First-principles data

We ran PBEsol ΔSCF on r2SCAN+rVV10 geometries on a Si atom (in C6H16NSi; bonded to 2 H and N, and to Cl of the surface) of reacted SiH3(NiPr2) (split into C6H16ClNSi (with Cl from the slab, with no bond to the surface) and H (on Ge)) on (100)-oriented Si$_{0.5}$Ge$_{0.5}$ in the 2×1 dimer reconstruction with one chemisorbed Cl at every dimer atom (adsorbed at an areal density of 0.82/nm²) (remark: not checked against measurements; one random arrangement of the alloy; other products may be lower) and found that its core-level Si 2p3/2 binding-energy shift (relative to Si bonded to 3 H and N in gaseous SiH3(NiPr2)) is -0.13 eV.

When a Si atom (in Cl5Si2; bonded to 3 Cl and Si) of the adsorbed product of the step O-H* + Si2Cl6 → O-Si(SiCl3)Cl2* + HCl (SiCl3 = trichlorosilyl) on hydroxylated bixbyite In$_2$O$_3$(111) substrate with 3.4 × 10¹⁴ bridging OH groups/cm² (adsorbed at an areal density of 0.56/nm²) is calculated with PBEsol ΔSCF on r2SCAN+rVV10 geometries (remark: not checked against measurements; the product may have lower forms), the core-level Si 2p3/2 binding-energy shift (relative to Si bonded to 3 Cl and Si in gaseous Si2Cl6) is -2.31 eV.

We ran PBEsol ΔSCF on r2SCAN+rVV10 geometries on a Si atom (bonded to H, and to 3 W of the surface) of intact adsorbed Si2H6 on clean (110) surface of tungsten (adsorbed at an areal density of 0.88/nm²) (remark: not checked against measurements; partly dissociated, with a bond stretched by over 18%; at best metastable, as a reacted form is lower) and found that its core-level Si 2p3/2 binding-energy shift (relative to Si bonded to 3 H and Si in gaseous Si2H6, after adding the adsorbate-free surface's work function) is -1.68 eV.

When a Si atom (in C5H12CuSi; bonded to 4 C) of the adsorbed product of the step O-H* + Cu(hfac)(vtms) → O-Cu(vtms)* + Hhfac (vtms = vinyltrimethylsilane) on monoclinic HfO$_2$(-111) hydroxylated to 2.3 bridged and 2.3 terminal OH groups/nm² (adsorbed at an areal density of 0.76/nm²) is calculated with r2SCAN ΔSCF on r2SCAN+rVV10 geometries (remark: not checked against measurements; the product may have lower forms), the core-level Si 2p3/2 binding-energy shift (relative to Si bonded to 4 C in gaseous Cu(hfac)(vtms)) is -0.59 eV, the initial-state part of the Si 2p3/2 shift (relative to Si bonded to 4 C in gaseous Cu(hfac)(vtms)) is 0.26 eV and the final-state (screening) part of the Si 2p3/2 shift (relative to Si bonded to 4 C in gaseous Cu(hfac)(vtms)) is -0.85 eV.

When a Si atom (in C4H12NSi; bonded to 2 H and N, and to O of the surface) of the adsorbed product of the step SiH2(NEt2)2 → SiH2(NEt2)* + NEt2* on bare (10-10) facet of hexagonal wurtzite ZnO (adsorbed at an areal density of 0.75/nm²) is calculated with HSE06 ΔSCF on r2SCAN+rVV10 geometries (remark: not checked against measurements; the product may have lower forms), the core-level Si 2p3/2 binding-energy shift (relative to Si bonded to 2 H and 2 N in gaseous SiH2(NEt2)2) is 0.84 eV.

When a Si atom (in C4H12NSi; bonded to 2 H and N, and to O of the surface) of the adsorbed product of the step O-H* + SiH2(NEt2)2 → O-SiH2(NEt2)* + HNEt2 on Ge(100)-(2×1), with one OH and one H on each dimer, and every OH on the same side of the row (coverage 0.78 per nm²) is calculated with r2SCAN ΔSCF on r2SCAN+rVV10 geometries (remark: not checked against measurements; the product may have lower forms), the core-level Si 2p3/2 binding-energy shift (relative to Si bonded to 2 H and 2 N in gaseous SiH2(NEt2)2) is -0.25 eV, the initial-state part of the Si 2p3/2 shift (relative to Si bonded to 2 H and 2 N in gaseous SiH2(NEt2)2) is 1.05 eV and the final-state (screening) part of the Si 2p3/2 shift (relative to Si bonded to 2 H and 2 N in gaseous SiH2(NEt2)2) is -1.30 eV.

When a Si atom (in a molecule with no bond to the surface; bonded to N and 3 C) of intact adsorbed trimethyl(pyrrolidino)silane on (0001)-oriented α-Al$_2$O$_3$ with its surface hydroxylated to 15.3 bridging OH per nm² (adsorbed at an areal density of 0.73/nm²) is calculated with r2SCAN ΔSCF on r2SCAN+rVV10 geometries (remark: not checked against measurements), the core-level Si 2p3/2 binding-energy shift (relative to Si bonded to N and 3 C in gaseous SiMe3(NC4H8)) is -0.62 eV, the initial-state part of the Si 2p3/2 shift (relative to Si bonded to N and 3 C in gaseous SiMe3(NC4H8)) is 0.12 eV and the final-state (screening) part of the Si 2p3/2 shift (relative to Si bonded to N and 3 C in gaseous SiMe3(NC4H8)) is -0.74 eV.